Simulation summary

rev-vdW-DF2 predicts that adsorbed PtF3 on the Si-terminated (011) facet of PtSi (axes chosen so that b < a < c) (remark: some starts fell apart, so it may be short-lived) has a shortest Pt–Si bond length between adsorbate and surface of 2.28 Å, a shortest platinum-platinum bond from adsorbate to surface of 2.78 Å, a shortest F–Si bond length between adsorbate and surface of 1.67 Å and a r_max(Pt–F), adsorbate-internal bonds of 2.33 Å.